{"compound": "amorphous Ta2O5 surface with an OH density of 4.7 nm⁻²", "system": "reaction O-H* + MoCl5 → O-MoCl4* + HCl at a full inhibitor layer of bis(dimethylamino)dimethylsilane (bound by SiMe2(NMe2)2 + H* → SiC4H12N* + C2H7N; 3.1 per nm²), less one molecule per cell,, 1.27 nm² cell", "method": "rev-vdW-DF2//r2SCAN+rVV10", "remark": "not checked against measurements; one patch of a glass that a learned potential made; other bonds change too; the slab has a lower form", "reaction energy (from the separated reactants to the separated products) [eV]": -0.74}